Compound; Space group; Method; Magnetization M [μ_B/atom]
Sr2Ru2O7; Cmc21; r²SCAN; 0.0